Calculated properties

DFT-PBEsol gives the (110) surface plane of B2 GdCu (film 12.2 angstroms in thickness) a surface energy of 1.1 J/m².
DFT-PBEsol gives the S_Se defect (next to 2 Sn and 1 V) in a sheet of VSnSe4 (12.5% S doping) a work function of 5.5 eV.
DFT-r2SCAN predicts that Li substituting for Au in TiRhPtAu [I-4m2] (1 in 8) has a density of states within about 0.4 eV of the Fermi level of 0.528 states/eV per atom.
DFT-r2SCAN gives the Fe_V defect in ZrTi3V2C6 [C2/m] (1 out of 6) a density of states within about 0.4 eV of the Fermi level of 0.350 states/eV per atom, a spin polarisation near the Fermi level of -4.19 % and a largest spin moment on one atom of 2.064 μB.
r2SCAN+rVV10 predicts that Ir2NiCu2Al5 [Amm2] has a density of states within about 0.2 eV of the Fermi level of 0.269 states/eV per atom.
PBEsol+DMFT predicts that the W_Mo defect in TiMoCoAl [F-43m] (1 out of 8) has a largest lasting moment of a d shell in the paramagnet of 0.483 μB and a largest instantaneous moment of a d shell of 1.749 μB.
r2SCAN+SOC gives Bi substituting for Ti in Ti3Ni4 [R-3] (1 in 12) (remark: doubtful: it includes the strain energy of another functional's geometry) a substitution energy of 1.5 eV.
HSE06+D3(BJ) predicts that NbW2S3Se3 [Cm] has a calculated band gap of 0.0 eV.
PET-OMAD-S (machine-learned potential) predicts that the La_Zr defect in cubic Laves phase ZrCo2 (1 out of 8) has a substitution energy of 1.4 eV.
PBEsol+DMFT predicts that a sheet of CuF3 [C2/m] (2 layers) has a largest lasting moment of a d shell in the paramagnet of 1.797 μB and a largest instantaneous moment of a d shell of 1.844 μB.
PBEsol+D3 predicts that the As_Al^{×} defect (site 2 of 2) in GaAl2BAs4 [R3m] (32-site supercell) has a net spin moment of the cell of 0.000 μB and a largest spin moment on one atom of 0.000 μB.
r2SCAN+rVV10 gives the Ca_Mg defect in K2Mg2AsBi [P4mm] (1 out of 8) a substitution energy of -0.5 eV.
DFT (LDA) predicts that the Ga_Sn defect (site 3 of 4) in TaSn4S7Se3 [P3m1] (1 out of 12) (remark: doubtful: it includes the strain energy of another functional's geometry) has a substitution energy of 0.1 eV.
DFT-r2SCAN gives Pd3AuSn6 [R-3m] a density of states within about 0.2 eV of the Fermi level of 0.326 states/eV per atom.
mBEEF predicts that Pt substituting for Cu in Cu2O [Pn-3m] (1 in 16) (remark: doubtful: it includes the strain energy of another functional's geometry) has a substitution energy of 1.1 eV.
MACE-MPA-0 (machine-learned potential) predicts that a neutral Hf-on-Pt antisite (site 2 of 2) in ScHfPt4Si2 [Amm2] (32-atom cell, from the pure elements) has a formation energy of 1.6 eV.